Within r²SCAN, BeGeP2 (space group I-42d) (temperature: 450) is found to have a lattice contribution to the thermal conductivity at 450 K, maximized over direction (Boltzmann equation, r2SCAN functional) of 43.85 W m⁻¹ K⁻¹, an isotropic average of the lattice thermal conductivity tensor at 450 K without isotopic disorder (phonon Boltzmann equation, r2SCAN meta-GGA) of 47.75 W m⁻¹ K⁻¹, a 4ph scattering rate Γ_4ph normalised by the total rate for heat-carrying modes at 450 K (BTE with r2SCAN force constants) of 9.5 %, a Λ_50 at 450 K (phonon BTE, r2SCAN) of 297.6 nm, a r2SCAN phonon thermal conductivity in the a direction at 450 K from Boltzmann transport theory of 41.78 W m⁻¹ K⁻¹ and a r2SCAN lattice thermal conductivity κ_L in the b direction at 450 K from the phonon Boltzmann equation of 41.78 W m⁻¹ K⁻¹. Within r²SCAN, Ag3B5O9 (space group P2_12_12_1) (temperature: 450) is found to have a lattice contribution to the thermal conductivity at 450 K, maximized over direction (Boltzmann equation, r2SCAN functional) of 1.48 W m⁻¹ K⁻¹, an isotropic average of the lattice thermal conductivity tensor at 450 K without isotopic disorder (phonon Boltzmann equation, r2SCAN meta-GGA) of 1.24 W m⁻¹ K⁻¹, a 4ph scattering rate Γ_4ph normalised by the total rate for heat-carrying modes at 450 K (BTE with r2SCAN force constants) of 13.8 %, a Λ_50 at 450 K (phonon BTE, r2SCAN) of 0.7 nm, a r2SCAN phonon thermal conductivity in the a direction at 450 K from Boltzmann transport theory of 1.48 W m⁻¹ K⁻¹ and a r2SCAN lattice thermal conductivity κ_L in the b direction at 450 K from the phonon Boltzmann equation of 0.84 W m⁻¹ K⁻¹.